Crystal & Space group & Theory & Remark & Magnetization M [Bohr magnetons per atom] \\
\hline
Na2CaO2 & I-42d & DFT-r2SCAN & - & 0.00 \\
monoclinic PdGeAs$_2$ & P2$_1$/c & r²SCAN+rVV10 & - & 0.00 \\
orthorhombic Pd$_2$CoSe$_2$ & Ibam & DFT-PBEsol & - & 0.00 \\
tetragonal TcMoBa$_2$O$_6$ & P4/mmm & DFT-r2SCAN & - & 0.10 \\
orthorhombic AlInAg$_2$O$_4$ & Pnnm & DFT-r2SCAN & - & 0.00 \\
monoclinic V$_2$CrFeK$_2$O$_9$ & P2$_1$/m & DFT-r2SCAN & the magnetic order is undecided & 0.20 \\
cubic NiSe & F$\bar{4}$3m & r²SCAN+rVV10 & - & 0.00 \\
Mn3GaH & P4mm & DFT-r2SCAN & - & 0.00 \\
hexagonal ZrLa$_3$N$_4$ & P6$_3$/mmc & DFT-r2SCAN & - & 0.00 \\
cubic Os$_6$Hf$_2$B & Fm$\bar{3}$m & DFT-r2SCAN & - & 0.00 \\
monoclinic Rh$_2$BaSiS$_6$ & P2$_1$/c & DFT-r2SCAN & - & 0.00 \\
rhombohedral La$_3$B$_2$ & R$\bar{3}$ & DFT-r2SCAN & - & 0.00 \\
tetragonal Be$_2$Co$_2$Sc & I4/mmm & DFT-PBEsol & - & 0.00 \\
orthorhombic V$_2$HgO$_6$ & Pbcn & r²SCAN+rVV10 & - & 0.00 \\
orthorhombic RuFeP$_3$ & Cmc2$_1$ & r²SCAN+rVV10 & - & 0.00 \\
rhombohedral W$_3$IrYO$_{12}$ & R$\bar{3}$ & DFT-r2SCAN & - & 0.00 \\